Within HSE06 on r2SCAN geometries, F-doped cubic SrTiO<sub>3</sub> (Pm-3m) with 4.17% of the O sites substituted (2.1×10²¹ cm⁻³) (periodic dopants in charge state q = 0, undoped lattice parameters from r2SCAN, w/o SOC) (remark: not checked against measurements; forms that distort the whole host were lower; unreliable, as the coarse k-mesh may polarize the carriers falsely) is found to have a magnetic moment per dopant of 0.17 μB, a magnetic moment on F of 0.00 μB and a magnetic moment on F's neighbors of 0.02 μB.

β-Ga2O3 (C2/m) with Pb on 4.17% of the Ga sites (1.6×10²¹ cm⁻³) (periodic array of neutral dopants, site beside 6 O, at the undoped r2SCAN lattice, site symmetry m, no spin-orbit coupling) was studied in LAK on r2SCAN geometries (remark: not checked against measurements; another form is close in energy, and other methods may prefer it), where its magnetic moment per dopant equals 1 μB, its magnetic moment on Pb equals 0.37 μB and its magnetic moment on Pb's neighbors equals 0.60 μB.

heavily zinc-doped 3C-SiC (F-43m) with 1.56% silicon-site substitution (7.6×10²⁰ cm⁻³) (periodic dopants in charge state q = 0, undoped lattice parameters from r2SCAN, w/o SOC) was studied in LAK on r2SCAN geometries (remark: not checked against measurements), where its magnetic moment per dopant equals 2 μB, its magnetic moment on Zn equals 0.18 μB and its magnetic moment on Zn's neighbors equals 0.66 μB.

AlSb (F-43m) at a substitutional C doping level of 5.4×10²⁰ cm⁻³ (Al-site dopant fraction x = 3.12%) (neutral dopants periodically arranged on sites of -43m symmetry, undoped lattice constants from r2SCAN+rVV10) was studied in r²SCAN (remark: not checked against measurements; the moment in the relaxation may come from a coarse k-mesh), where its magnetic moment per dopant equals 0.18 μB.